{"compound": "ligand redistribution MoF5(g) + SiH2I2(g) → MoF4I(g) + SiH2FI(g)", "method": "PW6B95-D3(BJ)//ωB97X-D3(BJ)", "remark": "not checked against measurements", "298 K activation enthalpy for the doublet channel measured from the separated-reactant asymptote [kJ/mol]": 1.6}
{"compound": "the gas-phase oxidative addition TaHCp2 + H2O → TaH2Cp2(OH)", "method": "PW6B95-D3(BJ)//ωB97X-D3(BJ)", "remark": "the same calculation in ωB97M-V missed its lab check on activation energies; strong spin-orbit coupling is left out", "298 K activation enthalpy for the singlet channel measured from the separated-reactant asymptote [kJ/mol]": -1.3}
{"compound": "gas-phase reaction SiH3CH3 + H2 → SiH4 + CH4", "method": "PBE0-D3(BJ)//ωB97X-D3(BJ)", "remark": "the same calculation in ωB97M-V missed its lab check on activation energies", "298 K activation enthalpy for the singlet channel measured from the separated-reactant asymptote [kJ/mol]": 285.1}
{"compound": "protolysis of Ta(C5H5)(CO)4 with HCl in the gas phase, yielding TaCl(CO)4 + CpH", "method": "PW6B95-D3(BJ)//ωB97X-D3(BJ)", "remark": "the same calculation in ωB97M-V missed its lab check on activation energies", "298 K activation enthalpy for the singlet channel measured from the separated-reactant asymptote [kJ/mol]": 149.6}
{"compound": "ligand redistribution SiBr4(g) + SiH2I2(g) → SiBr3I(g) + SiH2BrI(g)", "method": "r2SCAN-D4//ωB97X-D3(BJ)", "remark": "not checked against measurements", "298 K activation enthalpy for the singlet channel measured from the separated-reactant asymptote [kJ/mol]": 168.1}
{"compound": "formation of GeH3SiH2Cl from GeH4 and SiHCl via gas-phase insertion", "method": "PW6B95-D3(BJ)//ωB97X-D3(BJ)", "remark": "the same calculation in ωB97M-V missed its lab check on activation energies; a lower saddle may exist", "298 K activation enthalpy for the singlet channel measured from the separated-reactant asymptote [kJ/mol]": -0.5}
{"compound": "ligand redistribution RuH(O)F3(g) + BH3(g) → RuH2(O)F2(g) + BH2F(g)", "method": "ωB97M-V//ωB97X-D3(BJ)", "remark": "not checked against measurements; a species has a lower, rearranged form", "298 K activation enthalpy for the singlet channel measured from the separated-reactant asymptote [kJ/mol]": -13.0}
{"compound": "the gas-phase protolysis MoCp2Cl2 + HCOOH → Mo(HCOO)CpCl2 + CpH", "method": "r2SCAN-D4//ωB97X-D3(BJ)", "remark": "the same calculation in ωB97M-V missed its lab check on activation energies", "298 K activation enthalpy for the singlet channel measured from the separated-reactant asymptote [kJ/mol]": 99.6}
{"compound": "gas-phase abstraction Ru(CH2CHCH2)2(cod) + OH → Ru(cyclo[CH2CH2CHCHCH2CHCHCH])(CH2CHCH2)2 + H2O", "system": "cod: 1,5-cyclooctadiene", "method": "PBE0-D3(BJ)//ωB97X-D3(BJ)", "remark": "the same calculation in ωB97M-V missed its lab check on activation energies", "298 K activation enthalpy for the doublet channel measured from the separated-reactant asymptote [kJ/mol]": -19.5}
{"compound": "gas-phase reaction RuO(NH2)2F2 + NH3 → RuO(NH2)3F + HF", "method": "CCSD(T)//ωB97X-D3(BJ) (ωB97X-V for some structures)", "remark": "the same calculation in ωB97M-V missed its lab check on activation energies; its basis overbinds saddles with such heavy atoms, so the barrier is probably too low", "298 K activation enthalpy for the singlet channel measured from the separated-reactant asymptote [kJ/mol]": 18.3}
{"compound": "gas-phase abstraction Ti(N(CH3)2)2Cl2 + CH3 → Ti(CH3NCH2)(N(CH3)2)Cl2 + CH4", "method": "ωB97M-V//ωB97X-D3(BJ)", "remark": "this method missed its lab check on activation energies", "298 K activation enthalpy for the doublet channel measured from the separated-reactant asymptote [kJ/mol]": 34.0}
{"compound": "gas-phase reaction Ta(NH2)2Br3 + NH3 → Ta(NH2)3Br2 + HBr", "method": "PBE0-D3(BJ)//ωB97X-D3(BJ)", "remark": "the same calculation in ωB97M-V missed its lab check on activation energies; the saddle lies below the separated products", "298 K activation enthalpy for the singlet channel measured from the separated-reactant asymptote [kJ/mol]": 16.5}